SCAN predicts that the (110) surface plane of gallium tantalate (C2/m, No. 12) (10.8 Å film) has an ionization energy of 7.3 eV.
hybrid DFT (HSE06) predicts that Au at the Mg position in magnesium hexafluorotitanate (Fm-3m, No. 225) (1 in 8) (remark: doubtful) has a calculated widest gap near the Fermi level of 3.057 eV.
HISS predicts that the (11-20) surface plane of Cs3Cl2Br (P-3m1, No. 164) (12.4 Å film) has an electron affinity of 1.1 eV.
DFT (r2SCAN) predicts that tetragonal YNbO4 (I41/a) has a lattice constant a of 5.198 Å, a lattice constant c of 10.98 Å, a density of 5.502 g/cm³, a mean distance to the nearest neighbour of 1.951 Å and a shortest distance between two atoms of 1.873 Å. Experimentally, YNbO4 (I41/a) has a = 5.16, c = 10.89 Å (fergusonite-(Y), scheelite type) and a density of 5.7 g/cm³ (fergusonite, tetragonal, natural mineral).
OFR2 predicts that P at the N position (site 4 of 4) in WNb5C2N4 (P3m1, No. 156) (1 in 16) (remark: doubtful: it includes the strain energy of another functional's geometry) has a substitution energy of 3.1 eV.
r2SCAN+SOC predicts that Zr at the Sn position in NiAs-type SnIr (6.25% Zr) has a density of states within about 0.4 eV of the Fermi level of 0.473 states/eV per atom.
r2SCAN+D3(BJ)-ATM gives the (110) surface plane of AlLa2Mg (P4/mmm, No. 123) (8.0 Å film) (remark: doubtful: the cells may differ in a second way, such as a distortion that only some of them made, so their differences needn't come from the stated change) a density of states within about 0.2 eV of the Fermi level of 0.927 states/eV per atom.
hybrid DFT (HSE06) gives the neutral F self-interstitial in RbCsTeF6 (P3, No. 143) (27-atom cell, from the pure elements) a formation energy of -0.8 eV.
DFT-LDA predicts that AsSe2 (C2, No. 5) has an electron effective mass of 0.95 electron masses.
DFT (r2SCAN) gives PdPtSc2 (Fm-3m, No. 225) a density of states within about 0.4 eV of the Fermi level of 0.604 states/eV per atom.
DFT (r2SCAN) predicts that Sc8As3Te3Se (R-3m, No. 166) has a lattice constant a of 7.865 Å and a lattice constant c of 19.80 Å.
vdW-DF3-opt2 gives a substitutional Cd impurity in silicon (Ia-3, No. 206) (1 in 64) (remark: doubtful: it includes the strain energy of another functional's geometry) a substitution energy of 1.2 eV.
DFT (PBEsol) predicts that a neutral Zr antisite on the Os site in OsZrAs (P31m, No. 157) (27-atom cell) has a density of states within about 0.4 eV of the Fermi level of 0.494 states/eV per atom.
hybrid DFT (HSE06) predicts that the (100) surface plane of TiEuO3Cl (C2/m, No. 12) (9.3 Å film) (remark: doubtful) has an electron affinity of 4.2 eV.
r2SCAN-L gives Ag9Zn2Ga (P4/mmm) a density of states within about 0.4 eV of the Fermi level of 0.293 states/eV per atom.
DFT (r2SCAN) predicts that Ra at the K position in cubic perovskite potassium tantalum oxide (1 in 8) (remark: doubtful) has a substitution energy of -1.1 eV.
DFT (PBEsol) predicts that Zr at the Ti position in Ga2Nb2Ti (P4/mbm, No. 127) (1 in 6) has a density of states within about 0.4 eV of the Fermi level of 0.728 states/eV per atom.
optB88-vdW predicts that a thin film exposing the (100) face of NiPdP (about 14 Å thick (on the ordered crystal's own axes)) has a calculated band gap of 0.0 eV.
DFT (PBEsol) gives Ir5CrTi6 (Cmmm, No. 65) a volume of 14 Å³ per atom.
N12-SX predicts that the (100) surface plane of CASN (P2_1, No. 4) (9.8 Å film) has a calculated band gap of 3.2 eV. In the lab, bulk CaAlSiN3 (Cmc21) shows an optical gap of 5.3 eV (powder, absorption edge, approximate, diffuse reflection).
DFT (PBEsol) predicts that the (10-10) surface plane of ordered PbSnS1.5Se0.5 (R-3m, No. 166) (3.6 Å film) has a surface energy of 0.5 J/m².
r2SCAN+D3(BJ) gives an atomically thin sheet of RhPoBr (C2/m, No. 12) (2 layers) a cleavage energy of 0.4 J/m².
r2SCAN+SOC gives Mg at the S position (site 1 of 3) in Cu2C3S3 (P-1, No. 2) (1 in 12) a density of states within about 0.4 eV of the Fermi level of 0.149 states/eV per atom.
DFT (r2SCAN) gives the (10-10) surface plane of PbZnYb (P6_3mc, No. 186) (12.2 Å film) a work function of 4.3 eV.